Compound; Symmetry; Theory; Bulk modulus [GPa]
NiAs-type ScTe; P63/mmc; SevenNet-0 (machine-learned potential); 64
ordered Hg0.5Zn0.5S; P6_3mc, hexagonal; DFT (PBEsol); 67